Computed values

Within r2SCAN+rVV10, cubic CdS(100)/chalcopyrite MgGeP₂(001) (remark: not checked against measurements) is found to have a valence band offset of CdS with respect to MgGeP₂ of -0.42 eV and a conduction band offset of CdS with respect to MgGeP₂ of -0.58 eV.

Within r2SCAN+rVV10 with HSE06 band edges, tetragonal ZnSnAs₂(110)/orthorhombic BaTiO₃(010) is found to have a valence band offset of ZnSnAs₂ with respect to BaTiO₃ of 3.23 eV and a conduction band offset of ZnSnAs₂ with respect to BaTiO₃ of 0.36 eV.

P41212 SiO2(100) on P-4m2 Ga2AsP(100) [zincblende (110)] was studied in r2SCAN+rVV10 with HSE06 band edges, where its valence band offset of SiO₂ with respect to Ga₂AsP equals -3.29 eV and its conduction band offset of SiO₂ with respect to Ga₂AsP equals 2.51 eV.

Within r2SCAN+rVV10 with HSE06 band edges, cubic InAs(110)/tetragonal AgGaSe₂(101) is found to have a valence band offset of InAs with respect to AgGaSe₂ of 0.48 eV and a conduction band offset of InAs with respect to AgGaSe₂ of -0.62 eV.

I-42d AgInS2(103) on I4/mmm XeF2(110) was studied in r2SCAN+rVV10 with HSE06 band edges, where its valence band offset of AgInS₂ with respect to XeF₂ equals 2.29 eV and its conduction band offset of AgInS₂ with respect to XeF₂ equals -0.13 eV.

Within r2SCAN+rVV10 with HSE06 band edges, Pm-3m Ca3PN(100) on Fm-3m RbCl(100) is found to have a valence band offset of Ca₃PN with respect to RbCl of 5.25 eV and a conduction band offset of Ca₃PN with respect to RbCl of 0.57 eV.

hexagonal MoS₂(0001)/tetragonal SnO₂(101) was studied in r2SCAN+rVV10 with HSE06 band edges, where its valence band offset of MoS₂ with respect to SnO₂ equals 2.31 eV and its conduction band offset of MoS₂ with respect to SnO₂ equals 0.91 eV.

Within r2SCAN+rVV10 with HSE06 band edges, Cmc21 Si2N2O(100) on P42/mnm ZnF2(101) is found to have a valence band offset of Si₂N₂O with respect to ZnF₂ of 0.96 eV and a conduction band offset of Si₂N₂O with respect to ZnF₂ of 1.46 eV.